Calculated properties

At the r²SCAN+SOC level, a neutral Pd vacancy in Pt2Pd (space group I4/mmm) (27-atom cell, Pd-rich) shows a defect formation energy of 1.14 eV.
At the r2SCAN level, Pd7Cu4Ga (space group P-3m1) shows a unit-cell edge length a of 4.267 Å and a lattice parameter c of 10.45 Å.
According to HSE06, neutral W on the Mn site (W_Mn) in monoclinic Ca2MnO6W (space group P2_1/c, monoclinic) (40 atoms per supercell) (remark: not the ground state) has a calculated width of the largest electronic gap close to EF of 0.810 eV, a calculated occupied-unoccupied gap of 0.000 eV, a total spin magnetic moment of the cell of 17 μB and a maximum site-projected spin moment of 4.350 μB.
According to PBEsol, tetragonal ordered Hf0.6Zr0.4C(110) (space group I4/mmm, tetragonal) (6.9 Å thin film) has a mean density of states in a window of roughly ±0.2 eV centred on EF of 0.189 states/eV per atom.